Calculated properties

| Crystal | System | Method | Remark | net growth per cycle (GPC) of Al at 100 °C [atoms/nm²] | net growth per cycle (GPC) of Ni at 100 °C [atoms/nm²] |
|---|---|---|---|---|---|
| thermal ALD of NiAl on Al-terminated NiAl(100) from NiCp(NO), then Al(C2H5)3 | doses: 10 Pa for 2 s then 100 Pa for 10 s, with 5 s purges | a mean-field microkinetic model on r2SCAN+rVV10//rev-vdW-DF2 (worse than guessing on published processes) | this model missed its lab check; growth from the precursor alone may be false; the precursor already loosens a ligand as it lands; the model has no sink for the precursor's carbon, so any that stays limits growth; saturation is unsure, as dense layers rebuild the surface; no growth of NiAl, with solid Al2O3 favoured; that may be false, as this functional puts deposition too far uphill; the co-reactant alone keeps depositing its own metal | 0.00 | 0.00 |
| thermal ALD of Ni2Al3 on Al-terminated Ni2Al3(10-11) from NiCp2, then Al(CH3)2Cl, then H2 | doses: 10 Pa for 2 s then 100 Pa for 10 s then 100 Pa for 10 s, with 5 s purges | a mean-field microkinetic model on optB88-vdW//rev-vdW-DF2 (worse than guessing on published processes) | this model missed its lab check; the model has no sink for the precursor's carbon, so any that stays limits growth; no growth of Ni2Al3; that may be false, as this functional puts deposition too far uphill | 0.00 | 0.00 |